Simulation summary

Calculations on orthorhombic ScMn3O6 (space group Ibca) with r2SCAN (remark: the magnetic order is undecided) yield a magnetization M of 0.0 μB per atom.
With HSE06, we obtain for trigonal AlSiCN (space group P3m1) a magnetization M of 0.0 μB per atom.
With HSE06+D3, we obtain for WSeS (space group P63mc) a magnetization M of 0.0 μB per atom.
With r2SCAN, we obtain for cubic IrCaP (space group P2_13) a magnetization M of 0.0 μB per atom.
Calculations on cubic TaHfBa2O6 (space group Fm-3m) with r2SCAN yield a magnetization M of 0.0 μB per atom.
With r2SCAN, we obtain for tetragonal yttrium orthotantalate (space group I4_1/amd) a magnetization M of 0.0 μB per atom.
With r2SCAN, we obtain for Y2V2O7 (space group Fd-3m) a magnetization M of 0.2 μB per atom.
With r2SCAN+rVV10, we obtain for Sr2Hg2Nb3O10 (space group I4/mmm) a magnetization M of 0.0 μB per atom.
Calculations on orthorhombic Be6PtIr2Ti3 (space group Immm) with r2SCAN yield a magnetization M of 0.0 μB per atom.
With r2SCAN, we obtain for orthorhombic AlInAg2Te4 (space group P222_1) a magnetization M of 0.0 μB per atom.
With r2SCAN+D4, we obtain for TaSi2P4 (space group R3m) (remark: the magnetic order is undecided) a magnetization M of 0.0 μB per atom.
With r2SCAN, we obtain for orthorhombic InCd3AsSe2S (space group Pmm2) a magnetization M of 0.0 μB per atom.
Calculations on hexagonal HfSrS2 (space group P6_3/mmc) with r2SCAN yield a magnetization M of 0.0 μB per atom.
Calculations on CsIn3Sb2Te2 (space group I-4m2) with r2SCAN+rVV10 yield a magnetization M of 0.0 μB per atom.
Calculations on tetragonal Ti3N5 (space group P4/mmm) with r2SCAN yield a magnetization M of 0.0 μB per atom.
With r2SCAN+U, we obtain for CoFe3(PO4)4 (space group Pm) a magnetization M of 0.0 μB per atom.